Calculated properties

| formula | symmetry | case | method | computed smallest direct gap [eV] |
|---|---|---|---|---|
| BiSbSTe2 | Pm | +0.75% biaxial strain in the (001) plane | B3LYP | 1.093 |